Simulation summary

K2Si4O9 in P63/m by r²SCAN -> calculated smallest direct band-gap energy Eg,dir 5.88 eV
trigonal barium indium tungsten oxide (Ba₃In₂WO₉) in #164 by r²SCAN -> formation energy -2.61 eV per atom
tetragonal K₃RhSn intermetallic in #129 by PBEsol -> formation energy -0.16 eV per atom
trigonal barium zinc oxide (BaZnO₂) in #152 by r²SCAN -> maximum thickness-mode coupling k_t² for longitudinal bulk acoustic waves 3.2 %, maximum longitudinal piezoelectric coefficient d33 11.4 pC/N, maximum longitudinal piezoelectric constant e33 0.73 C/m2, maximum e31,f 1.14 C/m2, largest g33 over all crystal orientations 85.1 mV m/N, (e31,f²/ε)_max 10.9 GPa
SrRhSi in P4/nmm by r²SCAN -> net magnetic moment μ 0.00 μB/atom
beta-Zn₂SeO₃Cl₂ by r²SCAN+D4 -> net magnetic moment μ 0.00 μB/atom
Y2MgTe2 in P4/nmm by PBEsol -> calculated bandgap 0.00 eV
Li2CdGeTe4 in I-4 by r²SCAN+rVV10 -> net magnetic moment μ 0.00 μB/atom
YPt2B2C in I4/mmm by r²SCAN -> net magnetic moment μ 0.00 μB/atom
rhombohedral PdLi₃HF₂ in #160 by r²SCAN -> volume per atom 9.2 Å³/atom
orthorhombic lithium germanide (Li₇Ge₂) in #65 by r²SCAN -> net magnetic moment μ 0.00 μB/atom
Cs2Rh2Cd4Br in P4/mmm by r²SCAN, from the Fermi surface -> average unscreened plasma frequency 3.00 eV
tetragonal Mg₇Pd₃ intermetallic in #127 by r²SCAN -> formation energy -0.41 eV per atom
tetragonal Al₄SiTe₄ in #82 by PBE -> effective hole mass mh* along the direction of largest mass 0.63 m0, m*_DOS,h 2.06 m0, separation ΔE between the top valence band and the next lower band at the hole band edge 0.00 eV, minimum VB1–VB2 splitting over states near the VBM 0.00 eV, conduction-band complexity factor 2.4
orthorhombic TiCaO₃ by r²SCAN -> density ρ 4.05 g/cm³, decomposition energy ΔEd (compound minus competing phases) -32 meV/atom, E_coh 6.51 eV per atom; vs expt.: density 4 g/cm³ (perovskite, approximate)
KBO2 in R-3m by HSE06 -> net magnetic moment μ 0.00 μB/atom